Simulation summary

- CsLuTe2 (#166): HSE06 hybrid DFT computed band-gap energy 2.04 eV
- Zr3Cr2N5 (#12), (100) slab, 17.5 Å thick film: GGA-PBEsol density of states within about 0.2 eV of the Fermi energy 0.349 states/eV per atom, spin polarization near EF -25.16 %, highest spin magnetic moment among all atomic sites 2.165 Bohr magnetons
- ZnAl2O4 spinel, Sn_{Zn} defect, 1-in-8 replacement: HSE06 hybrid DFT cell parameter a 8.150 Å, mean dopant–neighbour distance over the 4 closest atoms 2.157 Å, volumetric strain based on volume per atom 2.591 %
- CaMg5Y4 (#123), (101) slab, 11.1 Å thick film: r2SCAN meta-GGA mean distance to the closest neighbouring atom 3.276 Å, geometric slab thickness excluding atomic radii 10.39 Å, minimum interatomic distance 3.214 Å
- Co2Pt2Cu5 (#44): r2SCAN meta-GGA spin polarization near EF -53.70 %, highest spin magnetic moment among all atomic sites 2.056 Bohr magnetons, E_mix (ref. Co4Cu5 and Pt4Cu5, both I4/mmm) -45.34 meV/atom
- MgS2 (Pa-3), (110) surface, 8.6 Å film: GGA-PBEsol IP 5.33 eV
- SbSnPS6 (#146), Cd_{Sb} defect, 1-in-4 replacement: r2SCAN meta-GGA cell parameter a 6.240 Å, unit cell dimension c 17.18 Å, mean dopant–neighbour distance over the 6 closest atoms 2.725 Å, volumetric strain based on volume per atom -1.604 %
- Fe2Al3 (I4/mmm), (001) surface, 21.4 Å film: MEAM (force field) surface energy γ 1.31 J/m^2
- InGa3Se4, Ge_{Ga} defect (site 3 of 3) in a sheet, 1-in-12 replacement: r2SCAN meta-GGA (remark: doubtful) electron work function 4.37 eV
- TiSe, thin (11-20)-oriented layer, thickness ≈ 8 Å, S substituted for the outermost Se: HISS computed band-gap energy 0.00 eV
- Ta2AlC MAX phase (P63/mmc), Mg substituting for Al, 1 in 8: r2SCAN meta-GGA density of states within about 0.4 eV of the Fermi energy 0.295 states/eV per atom
- Fr3K2AgSb2 (#166), neutral V_{K} defect, 32-atom cell, chemical potentials of the pure elements: r2SCAN meta-GGA E_form 1.36 eV
- InAl4PSb4 (I-4): GGA-PBEsol transverse acoustic velocity vT in polycrystalline form 2.598 km s⁻¹, ΘD (elastic) 283.4 K
- Sc5Co4Cu (#123), (110) slab, 8.7 Å thick film: r2SCAN meta-GGA mean distance to the closest neighbouring atom 2.598 Å, geometric slab thickness excluding atomic radii 6.678 Å, minimum interatomic distance 2.481 Å
- InBi4Te7 (#164): GFN1-xTB (tight binding) VRH shear modulus G 19.53 GPa, Hill Young's modulus EH 53.93 GPa, elastic stiffness constant C11 105.7 GPa, elastic stiffness constant C12 42.70 GPa, elastic stiffness constant C13 73.18 GPa, elastic stiffness constant C33 99.47 GPa
- ZrPt2Ag (I4/mmm): HSE03 density of states within about 0.4 eV of the Fermi energy 0.318 states/eV per atom
- CaLa2CoBi (#123), neutral V_{La} defect, periodic cell with 30 atoms: r2SCAN meta-GGA density of states within about 0.4 eV of the Fermi energy 0.546 states/eV per atom
- Cr2As (P4/nmm): r2SCAN-L density of states within about 0.4 eV of the Fermi energy 1.179 states/eV per atom, spin polarization near EF 41.66 %, highest spin magnetic moment among all atomic sites 3.323 Bohr magnetons; vs experiment: ordered moment = 0.4 μB (Cu2Sb type, for Cr, M(I) site)
- MnNiS4 (#12): MS-PBEl total magnetic moment per atom 0.47 μB/atom
- YbAuSb, thin (10-10)-oriented layer, ~8 Å thick: DFT-LDA density of states within about 0.2 eV of the Fermi energy 0.206 states/eV per atom
- K4H3F (#139): r2SCAN meta-GGA effective mass of electrons 0.81 m₀
- Ta3W3C2N4 (P3m1): HSE06 hybrid DFT bulk modulus 395 GPa
- InSbSTe2 (#1), neutral Sb_{S} defect (6-fold site), 30-atom cell, chemical potentials of the pure elements: r2SCAN+D3(BJ) E_form 1.45 eV
- MgSc2HfO6 (R3), neutral Sc vacancy (site 1 of 2), 40-atom cell, from the pure elements: HSE06 hybrid DFT (remark: doubtful: it includes the strain energy of another functional's geometry) E_form 13.61 eV
- NaAg2AsO4 (#121), (100) slab, 7.4 Å thick film: HISS computed band-gap energy 2.65 eV
- K2BaCd2Te4 (C2/m): GGA-PBEsol bulk modulus 11 GPa
- VOCl (#59), atomically thin sheet, 1-layer: rev-vdW-DF2 density of states within about 0.2 eV of the Fermi energy 0.788 states/eV per atom, spin polarization near EF 100 %, highest spin magnetic moment among all atomic sites 1.872 Bohr magnetons
- WPtNi2 (#119): r2SCAN meta-GGA formation energy per atom -0.17 eV per atom
- CoIrGe2 (#4): r2SCAN meta-GGA density 11.92 g cm⁻³, mean distance to the closest neighbouring atom 2.343 Å, mean separation ⟨d⟩ between cobalt and its 13 closest neighbors 2.737 Å, mean separation ⟨d⟩ between iridium and its 13 closest neighbors 2.760 Å
- Cd2Hg2ZnSe3S2 (#8): GGA-PBEsol formation energy per atom -0.44 eV per atom
- NbNi4 (#74), (001) slab, 12.2 Å thick film: BEEF-vdW electron work function 4.98 eV
- K2HfH6 (P-62m): GGA-PBEsol bulk modulus 40 GPa